DFT results

r2SCAN+rVV10 predicts that an unsupported (001) nanosheet comprising 2 cationic layers of m-HfO2 (P21/c) (surface oxygen replaced by fluorine (2 F per O), 2 O exchanged per side per 26 Å²) (remark: not checked against measurements; the k-mesh can miss a band edge) has an ionisation potential averaged over the two faces of 9.73 eV, an electron affinity averaged over both surfaces of 3.97 eV and a computed Eg (counting any surface states) of 5.8 eV.

HSE06 on r2SCAN+rVV10 geometries gives an isolated slab with 6 metal-atom layers built from bulk ferroelectric Pca21 Hf0.5Zr0.5O2 in the (001) orientation (c is the polar axis, cation planes alternate between Hf and Zr, added ion pairs (H⁺ on the negative surface, OH⁻ on the positive), 2 per 1×2 cell of 53 Å²) (remark: this method missed its lab check; sensitive to the arrangement of H; the k-mesh can miss a band edge) an ionization energy from the bulk VBM at the positive polar surface of 7.53 eV and an IP (bulk VBM, P⁻ surface) of 6.47 eV.